First-principles data

Q: What does r2SCAN+rVV10 give for C3O6BCl3 [R3, rhombohedral]?
A: The shear modulus is 3 GPa and the Young's modulus is 7 GPa.